DFT results

| Formula | Space group | Case | Theory | Electron-phonon coupling constant λ |
|---|---|---|---|---|
| Sr2ZnSi3 | Imm2, no. 44 | spin-orbit: if heavy | linear response in r2SCAN | 0.54 |